Task: estimate the DFT (r2SCAN) result for V2Rh6Ir (C2/m).
Answer: states at the Fermi level 0.99 per eV per atom

Task: estimate the DFT (r2SCAN) result for Pd4Pt3P2 (P-1).
Answer: states at the Fermi level 0.45 per eV per atom

Q: What does DFT (r2SCAN) give for ScZr<sub>2</sub>Ga (P4/mmm)?
A: The states at the Fermi level is 0.97 per eV per atom.

Task: estimate the DFT (r2SCAN) result for Sr<sub>2</sub>Au (Pnnm).
Answer: states at the Fermi level 0.55 per eV per atom

Task: estimate the DFT (r2SCAN) result for La<sub>2</sub>Rh<sub>3</sub>AlSi<sub>4</sub> (P-4m2).
Answer: states at the Fermi level 0.50 per eV per atom

Task: estimate the DFT (r2SCAN) result for Sc<sub>3</sub>AuSi<sub>3</sub> (Pnma).
Answer: states at the Fermi level 0.29 per eV per atom

Q: What does DFT (r2SCAN) give for Ni2Zn11 (I-43m)?
A: The states at the Fermi level is 0.13 per eV per atom.

Q: What does DFT (r2SCAN) give for Au<sub>4</sub>GaSn (C2/m)?
A: The states at the Fermi level is 0.38 per eV per atom.

Q: What does DFT (r2SCAN) give for Fe<sub>2</sub>NiPd<sub>9</sub> (P4/mmm)?
A: The states at the Fermi level is 0.77 per eV per atom.

Q: What does DFT (r2SCAN) give for Ca2Ni2Ga (Immm)?
A: The states at the Fermi level is 0.46 per eV per atom.

Task: estimate the DFT (r2SCAN) result for Zr<sub>4</sub>VNi<sub>4</sub>P<sub>4</sub> (I4/m).
Answer: states at the Fermi level 0.66 per eV per atom

Task: estimate the DFT (r2SCAN) result for BaRh<sub>2</sub>Sn<sub>2</sub> (I4/mmm).
Answer: states at the Fermi level 0.34 per eV per atom

Q: What does DFT (r2SCAN) give for YFe<sub>2</sub>Ni (R-3m)?
A: The states at the Fermi level is 0.72 per eV per atom.

Q: What does DFT (r2SCAN) give for HfTaNb3 (Cmcm)?
A: The states at the Fermi level is 1.45 per eV per atom.

Task: estimate the r²SCAN+rVV10 result for La<sub>3</sub>BiSb<sub>2</sub> (Immm).
Answer: states at the Fermi level 0.076 per eV per atom

Task: estimate the DFT (r2SCAN) result for Fe<sub>5</sub>Ga<sub>2</sub>B<sub>2</sub> (Cmce).
Answer: states at the Fermi level 0.42 per eV per atom

Q: What does DFT (r2SCAN) give for CaAgAuSi2 (I-4m2)?
A: The states at the Fermi level is 0.26 per eV per atom.

Task: estimate the DFT (r2SCAN) result for ordered V<sub>3</sub>W<sub>0.5</sub>Mo<sub>1.5</sub> (P2<sub>1</sub>/m).
Answer: states at the Fermi level 0.85 per eV per atom

Q: What does r²SCAN+U give for Na4AgCu3F12 (Im-3)?
A: The states at the Fermi level is 0.72 per eV per atom.

Q: What does DFT (r2SCAN) give for La<sub>3</sub>MnN<sub>5</sub> (I4/mcm)?
A: The states at the Fermi level is 0.36 per eV per atom.

Task: estimate the r²SCAN+rVV10 result for BaCaLa<sub>2</sub>Te<sub>4</sub> (P2/m).
Answer: states at the Fermi level 0.51 per eV per atom

Task: estimate the DFT (r2SCAN) result for MnFe5Al4 (Pmm2).
Answer: states at the Fermi level 0.47 per eV per atom

Q: What does DFT (r2SCAN) give for TiCrC (P-62m)?
A: The states at the Fermi level is 0.21 per eV per atom.

Q: What does DFT (r2SCAN) give for TaMn<sub>2</sub>Co<sub>3</sub> (Cmmm)?
A: The states at the Fermi level is 0.32 per eV per atom.